FeVCrO4 in Imma
functional: PBE+U
net magnetic moment μ: 0.14 μB per atom

TiBi2FeO6 in #12
functional: LDA+U
remark: doubtful
net magnetic moment μ: 0.45 μB per atom

iron ditelluride in #194
functional: revPBE
net magnetic moment μ: 0.59 μB per atom

MnCoAs4 in #10, (001) in-plane biaxial strain of -2%
functional: DFT (LDA)
net magnetic moment μ: 0.12 μB per atom

NaCu2VF7 in #12
functional: DFT-r2SCAN
net magnetic moment μ: 0.00 μB per atom

MnCoNi2 in #47, under uniaxial strain of -0.8% in the [100] direction
functional: DFT-PBEsol
net magnetic moment μ: 0.00 μB per atom

Mn3Sn in #139, (001) in-plane biaxial strain of +3.6%
functional: MS2
net magnetic moment μ: 0.23 μB per atom

Cr3Si in Fm-3m, +3% biaxial strain in the (110) plane
functional: revPBE
remark: doubtful
net magnetic moment μ: 0.50 μB per atom